Hf0.5Zr0.5O2:(Y,H) in the polar Pca2₁ phase, 3.12% cation-site Y and 1.56% anion-site H, cell and ions relaxed to zero stress, single Zr16Hf15YO63H SQS cell, single-domain state, 1 along the long axis, 3 along P measured from the fluorite phase by r2SCAN+rVV10 → clamped-ion contribution to the piezoelectric constant e33 0.62 C m⁻², ionic contribution to the piezoelectric coefficient e33 -2.11 C m⁻², elastic constant C33 without internal-strain relaxation 432 GPa